Simulation summary

Compound	Theory	Remark	Result
4H-SiC/a-ZrO1.22N0.52 interface	r2SCAN meta-GGA	a learned potential made the glass	volumetric mass density of the gate dielectric 5.437 g/cc; insulator ε∞ 5.655
PdSe2 monolayer contacted by ZrN(100)	r2SCAN+rVV10 with HSE06 band edges	the sheet didn't stay whole; this method failed a lab check: a barrier's change between two contacts, against spectra	Schottky barrier height for electrons 1.009 eV; Schottky barrier height for holes 1.236 eV
AlN(000-1) contacted by Os	r2SCAN with HSE06 band edges	this method failed its lab check	Schottky barrier height for electrons 2.97 eV; Schottky barrier height for holes 2.64 eV
tetragonal CaO2(001)/rhombohedral SrNiF6(11-20)	r2SCAN+rVV10 with HSE06 band edges	-	valence band offset of CaO2 with respect to SrNiF6 2.46 eV; conduction band offset of CaO2 with respect to SrNiF6 3.73 eV